Calculations on a Zn atom (bonded to 4 O at 1.91 to 2.01 Å) in amorphous InGaZnO<sub>4</sub> with a low mass density of 5.24 g cm⁻³ (non-defective cell, melt-quench realization 7) with HSE06 on r2SCAN geometries (remark: such values missed their lab check; a learned potential made the glass) yield a ⁶⁷Zn NQCC (C_Q) of 28.9 MHz.

Calculations on a Zn atom (bonded to 4 O at 1.89 to 2.16 Å) in amorphous In-Ga-Zn oxide (In:Ga:Zn = 3:1:2) (defect-free, quenched sample 7) with r2SCAN meta-GGA (remark: such values missed their lab check; a learned potential made the glass; the sign means little, as η is near 1) yield a ⁶⁷Zn NQCC (C_Q) of -29.1 MHz and an electric field gradient asymmetry parameter of 0.94.

With LAK on r2SCAN geometries, we obtain for a Zn atom (bonded to 4 O; 3.62 Å from the defect) (the lower in coupling of 2 such) at interstitial H (charge +1; as a hydroxyl; nearest metals Zn at 2.2 Å, Zn at 2.4 Å, Zn at 2.4 Å, Ga at 2.6 Å and Zn at 2.8 Å) in amorphous In-Ga-Zn-O (In:Ga:Zn = 1:3:6) (remark: such values missed their lab check; a learned potential made the glass; includes a lasting rearrangement of the glass; the sign means little, as η is near 1) a ⁶⁷Zn NQCC (C_Q) of 26.1 MHz.